Simulation summary

* triclinic Cu$_{15}$O$_{12}$(AsO$_4$)$_2$ (P1): DFT-r2SCAN shear elastic modulus 28 GPa, Young's modulus of elasticity 78 GPa
* tetragonal MnRuCu$_3$As (P4/nmm): DFT-r2SCAN calculated band gap 0.00 eV